Computed values

amorphous InGaZnO4 of low density (4.75 g/cm³), O atom (bonded to 1 In and 2 Zn; 3.71 Å from the defect) at interstitial H (charge -1; as a hydroxyl; nearest metals Zn at 2.5 Å, Zn at 2.5 Å, Zn at 3.2 Å, Ga at 3.6 Å and In at 3.6 Å) by DFT (r2SCAN) (remark: not checked against measurements; a learned potential made the glass; metals trap two of the electrons, and in HSE06 such forms are almost never as stable as charge +1; without the cell's charged background, about 0.2 eV higher per unit of positive charge; with the core hole its sign may differ) => initial-state O 1s binding-energy shift (relative to its element's mean in the defect-free film) -0.40 eV, initial-state O 1s binding-energy shift (relative to the same atom without the defect) -0.33 eV
amorphous Al₂O₃ surface with an OH density of 7.2 nm⁻², reaction AlMe3 → AlMe2* + Me* (AlMe3 = trimethylaluminium) at a full inhibitor layer of aniline (bound by aniline + OH* → C6H6N* + H2O; 4.5 per nm²), at a gas pressure of 10 Pa, in a 1.11 nm² simulation cell by transition-state theory on rev-vdW-DF2//r²SCAN+rVV10 (remark: not checked against measurements; from a constrained structure, not a true saddle; one patch of a glass that a learned potential made; the slab has a lower form; with estimated vibrations) => log10 of the rate constant of the reaction from the adsorbed state in s⁻¹ (250 °C) -7.1
bare (110) face of RuAl, C atom (bonded to H, 2 C and Ru; C-C 1.44 to 1.46 Å, C-Ru 2.12 Å; one of 2 alike) of intact adsorbed Ru(EtCp)2, at a coverage of 1.00/nm² by r²SCAN+rVV10 (remark: partly dissociated, with a bond stretched by over 18%; at best metastable, as a reacted form is lower) => bond length C-H 1.09 Å, height above the adsorbate-free surface's top heavy atom 3.4 Å
isolated neutral O–Co atom pair, different orbitals for different spins, lowest state found by scalar-relativistic r²SCAN => expectation value of S² (0.9 Å apart) 3.75, expectation value of S² (1 Å apart) 3.75, expectation value of S² (1.1 Å apart) 3.75, expectation value of S² (1.2 Å apart) 3.75, expectation value of S² (1.3 Å apart) 3.76, expectation value of S² (1.4 Å apart) 3.76
amorphous SiO2, reaction Si-O + H2S → Si-SH + H-O of one molecule with one Si-O bond, at one 1.62 Å bond picked as typical, with the attacked Si bonded to 4 O, and the leaving O to 2 Si at an angle of 128° to the bond by r²SCAN+rVV10 (remark: not checked against measurements; a learned potential made the glass) => energy of the molecule beside the bond before it reacts (relative to the free gas and the empty glass) 0.47 eV
Si(CH₃)₂(CHCH₂)* → Si(CH₃)₂* + CH₂CH* on Cu(111) by r²SCAN+rVV10//rev-vdW-DF2 (remark: the same calculation in rev-vdW-DF2 missed its lab check) => activation barrier from the adsorbed reactant 0.89 eV
AlMe3 adsorbed on fluorinated rutile SnO2(110), with 4.7 terminal F and 4.7 bridging F per nm², coverage 0.78 per nm², reacted: its Al on 2 F, rearranged, and in the adsorbate 1 Al-C bond opened and 1 C-C bond formed by rev-vdW-DF2//r²SCAN+rVV10 (remark: not checked against measurements; electrons probably enter the slab's conduction band, so it's sensitive to the cell and method; depends on the slab's thickness; counts from the monomer, though the vapour can be largely dimers) => reactive adsorption energy from the gas (negative if exothermic) -4.37 eV
amorphous In-Zn oxide (In:Zn = 1:2), H atom (neighbours Zn at 1.63 Å (which has 3 O), Zn at 1.84 Å (4 O); nearest O at 2.54 and 2.68 Å) at interstitial H (charge -1; as H on metal; nearest metals Zn at 1.6 Å, Zn at 1.8 Å, Zn at 2.3 Å, Zn at 3.1 Å and In at 3.3 Å) by LAK on r²SCAN geometries (remark: such values missed their lab check, which had only other elements; a learned potential made the glass; usually not the lowest form at this charge; includes a lasting rearrangement of the glass) => quadrupole coupling C_Q of ²H 0.053 MHz, field-gradient asymmetry η 0.35
a-Si:H with 10 at.% H (H₁₂Si₁₀₈ model), one N2 molecule, min.-energy site, 1 cell, d(center–nearest atom) = 2.48 Å in pristine glass, min. contact d(N···H) = 2.52 Å by r²SCAN on r²SCAN+rVV10 geometries (remark: not checked against measurements; a learned potential made the glass; for the intact gas, which may also react with the glass) => solution energy (from the free gas, negative if bound) 0.10 eV
As dangling bond (backed by two Ga and one As) near the interface of Al2O3 on As-terminated GaAs(001), 1.6 Å into the GaAs from interface 2, the lower As-terminated (001) face of GaAs against Al2O3, total charge 0, reaction: As• + H2 → As-H + H by RPBE (remark: one path at one site in one model; the bonds that change differ from those named; the released atom ends up bonded, not free; not checked against measurements) => energy of the transition state relative to the neutral passivated site alone and a free H atom -1.87 eV, energy of the final state relative to the neutral passivated site alone and a free H atom -1.94 eV
wurtzite ZnO [P63mc], As on Zn's site, charge +3, no free-carrier scattering, 1e20 defects/cm³ by r²SCAN + T-matrix and Boltzmann transport (remark: this method missed its lab check on dopants that give free carriers) => mean phonon-defect scattering rate from the mass change alone (1.5 THz) 0.023 ns⁻¹, mean phonon-defect scattering rate from the mass change alone (2 THz) 0.090 ns⁻¹, mean phonon-defect scattering rate from the mass change alone (3 THz) 1.3 ns⁻¹, mean phonon-defect scattering rate from the mass change alone (4 THz) 1.5 ns⁻¹
ZrN [Fm3̄m], F diffusing interstitially, exposed to HF and H₂ at 1 bar each, extrapolated from infinite dilution, ignoring compound formation by RPBE + harmonic transition-state theory on rescaled r²SCAN geometries and vibrations (remark: not checked against measurements) => log10 of the permeability in atoms/(m s) (100 °C) -45.9, log10 of the permeability in atoms/(m s) (400 °C) -17.6, log10 of the permeability in atoms/(m s) (800 °C) -4.4
the gas-phase ion-pair formation e⁻ + BH2(OEt) → BH(OEt)⁺ + H⁻ + e⁻ by ωB97M-V//ωB97X-D3(BJ) (remark: not checked against measurements) => thermochemical threshold energy at 0 K 9.73 eV
clean Si(001)-2×1, with its top three layers of Ge, reaction Si2H6(g) → Si2H5* + H* (dissociative adsorption) at the two atoms of one dimer (bare Ge and bare Ge), 2.36 nm² cell by HSE06-D3(BJ)//r²SCAN+rVV10 (remark: not checked against measurements) => adsorption energy before reaction (negative if bound) -0.74 eV, reaction energy (from the separated reactants to the product) -1.93 eV
gaseous CHBrI2, name: bromodiiodomethane by ωB97M-V//ωB97X-D3(BJ) => I 5p share of the orbital emptied by vertical ionization 96 %, root-mean-square radius of the orbital emptied by vertical ionization 2.3 Å
(111) surface of silicon with every outermost atom terminated by a single hydrogen atom, etch step (*Si)Si(OH)3 → *Si(OH) + Si(OH)2(g) (Si(OH)2 leaving), lateral cell size: 1.15 nm² by r²SCAN+rVV10 (remark: the saddle covers only part of the step; so low a frequency is only rough) => lower bound on the transition state's imaginary frequency 62 cm-1
HfO₂ in the orthorhombic Pbcn structure with 3.12% Mg on the cation sublattice and 1.56% charge-compensating vacancies on the O sublattice, 0% biaxial strain relative to the polar phase's (001) plane, lowest-energy orientation for this phase, one Hf₃₁MgO₆₃ SQS cell by DFT (r2SCAN) (remark: not checked against measurements) => shortest edge of the pseudocubic cell 5.028 Å, middle edge of the pseudocubic cell 5.239 Å, longest edge of the pseudocubic cell 5.629 Å
amorphous In-Ga-Zn oxide (In:Ga:Zn = 1:1:4), 18 O atoms (those within 4 Å of the defect) at an O vacancy holding one H (charge -1; as H on metal; the missing O was bonded to 1 Ga and 2 Zn; nearest metals Zn at 1.6 Å, Zn at 1.7 Å, Zn at 2.1 Å, Zn at 2.2 Å and Zn at 3.3 Å) by DFT (r2SCAN) (remark: not checked against measurements; a learned potential made the glass; it may ionize in a larger cell; metals trap two of the electrons, and in HSE06 such forms are almost never as stable as charge +1; includes a lasting rearrangement of the glass; without the cell's charged background, about 0.2 eV higher per unit of positive charge) => mean initial-state O 1s binding-energy shift (relative to the same atoms without the defect) -0.04 eV
Hf₀.₅Zr₀.₅O₂ in the polar orthorhombic phase (space group Pca2_1, No. 29) with uncompensated V_O on 1.56% of O sites, (001) film, -2% biaxial strain, Hf₁₆Zr₁₆O₆₃ SQS cell, single domain, axis 1 = long axis, axis 3 ∥ P (fluorite reference) by DFT-LDA (remark: not checked against measurements) => elastic constant C11 467 GPa, elastic constant C22 404 GPa, elastic constant C33 406 GPa, elastic constant C23 152 GPa, elastic constant C13 155 GPa, elastic constant C12 215 GPa
perovskite BaTiO₃ with 7 Ba replaced by Ca in a supercell of 8 formula units, single SQS, zero stress, space group Pm, pseudocubic axes a ≤ b ≤ c by DFT-LDA (remark: not checked against measurements; the cell is polar, so this may be a frozen ferroelectric's response; includes local shifts around the defects) => ionic polarization from formal charges 31.1 μC/cm²
H/InP(110) with 8.2 H atoms nm⁻² adsorbed on the originally clean surface, reaction 1/2 H2(g) → H(surface), in-plane supercell area: 1.47 nm2 by RPA@PBEsol//r²SCAN+rVV10 (remark: r2SCAN+rVV10 missed its lab check on metals) => mean reaction energy (from zero up to this coverage) -0.15 eV
monoclinic Ga₂O₃, V(O)-C(O) complex, charge +2, on the O site with 4 Ga at 1.87 to 2.08 Å and the O site with 3 Ga at 1.84 to 1.94 Å, atom: Ga with 4 O at 1.88 to 2.19 Å and 1 C at 1.97 Å, 2.0 Å from the defect by r²SCAN ΔSCF (remark: such values missed their lab check, which had only other elements) => core-level Ga 2p binding-energy shift (relative to the same site in the perfect crystal) 0.40 eV, core-level Ga 2p binding-energy shift (relative to the mean over Ga's sites in the perfect crystal) 0.36 eV, initial-state part of the Ga 2p shift (relative to the same site in the perfect crystal) 0.71 eV, final-state (screening) part of the Ga 2p shift (relative to the same site in the perfect crystal) -0.31 eV
amorphous HfO₂ surface with an OH density of 6.7 nm⁻², inhibitor layer of tris(dimethylamino)(methyl)silane (bound by SiMe(NMe2)3 + H* → SiC5H15N2* + C2H7N), 1.19 nm² periodic slab model by r²SCAN+rVV10 (remark: this method missed its lab check on layers' densities and losses; one patch of a glass that a learned potential made; this layer may not form) => saturation coverage (until sites run out or further molecules gain over 0.5 eV less than the first) 1.7 molecules per nm²
gas-phase dissociation SiCl2(OMe2)⁺ → SiCl(OMe2)⁺ + Cl by ωB97M-V//ωB97X-D3(BJ) (remark: not checked against measurements) => dissociation energy at 0 K 2.46 eV
cyclohexa-1,3-diene on the Ru(101̄1) surface, 1.59 nm² cell, chd: 1,3-cyclohexadiene by rev-vdW-DF2 (remark: not checked against measurements) => mean adsorption energy per adsorbate (negative if bound) (1.3 per nm²) -2.70 eV, mean adsorption energy per adsorbate (negative if bound) (1.9 per nm²) -2.67 eV, mean adsorption energy per adsorbate (negative if bound) (3.8 per nm²) -1.77 eV
gaseous ZrFCl3, name: trichlorofluorozirconium by ωB97M-V without VV10//ωB97X-D3(BJ) (remark: not checked against measurements) => mean static electronic polarizability 12.0 Å³
AlN (wurtzite), Sc content 16.7% of cation sites, (0001) film, in-plane biaxial strain +3%, a single quasi-random Al₄₀Sc₈N₄₈ configuration by DFT (r2SCAN) (remark: the same calculation in r2SCAN+rVV10 missed its lab check) => electromechanical coupling kt² 25.1 %
oxidative attack of HOCl on the Si–Si bond of Si(OH)₃–SiH₃ (a cluster representing silicon) in water, oxidation by a one-step mechanism, 1 mol dm⁻³ etchant, 3 explicit water molecules added by ωB97M-V/C-PCM//B3LYP-D4 (remark: this method missed its lab check; the change with temperature is unreliable) => log10 of the Eyring rate per bond in s⁻¹ (80 °C, 1 mol/L of etchant) -0.4
Ru self-diffusion along the coincidence interface of Ru(0001) with Ta-terminated WC-type TaN(0001), 16:13 coincidence cell, rotation angle 13.9°, TaN strained by 2.2% and 2.2% by DFT (PBEsol) (remark: the same calculation in r2SCAN missed its lab check; an idealized interface) => migration barrier of the Ru vacancy (along [2-1-10]) 2.47 eV, migration barrier of the Ru vacancy (along [01-10]) 2.47 eV, migration barrier of the Ru self-interstitial (along [2-1-10]) 1.65 eV, migration barrier of the Ru self-interstitial (along [01-10]) 1.65 eV
ZrHfO₄ [Pc], V(O)-Al(Hf) complex, polar orthorhombic phase, Hf and Zr in alternate (001) planes, charge +2, spin 1/2, on the O site with 2 Hf and 2 Zr at a mean 2.19 Å, about C1 symmetry, nucleus: Zr with 7 O at 2.01 to 2.36 Å, 2.36 Å from the atom with the most spin by hybrid DFT (HSE06) => quadrupole coupling eQVzz/h of ⁹¹Zr -47.0 MHz, field-gradient asymmetry η 0.49, net spin on the atom (in its Voronoi cell) -0.006 electrons, net s spin on the atom (in its PAW sphere) -0.001 electrons, net d spin on the atom (in its PAW sphere) -0.004 electrons
TaN [P-6m2], Ni migration by the vacancy mechanism, on Ta's site, paired with a vacancy of Ta by optB86b-vdW on r²SCAN geometries (remark: not checked against measurements; a lower path may be missing; activation energies built on it missed their lab check) => migration barrier (within the (001) plane) 2.92 eV, upper bound on the migration barrier (in all three dimensions) 3.99 eV, top of the highest hop in which the guest moves (above the lowest guest-vacancy pair) 1.45 eV
wurtzite Al₀.₆₇Sc₀.₃₃N co-doped with Hf on 4.17% of cation sites and C on 4.17% of anion sites, fully relaxed, single Al₃₀Sc₁₆Hf₂C₂N₄₆ SQS by r²SCAN+rVV10 => longitudinal sound speed along c at open circuit 8.20 km/s